With r²SCAN, we obtain for cubic cadmium titanium oxide a formation energy of -2.38 eV per atom. In the lab, CdTiO3 (α) shows a formation enthalpy of -294.42 kcal/mol, or -2.5535 eV/atom (298 K).
With HSE06+D3(BJ), we obtain for the palladium tin telluride Pd₅SnTe₂ (I4/mmm) (remark: doubtful: it includes the strain energy of another functional's geometry) a formation energy of -0.60 eV per atom.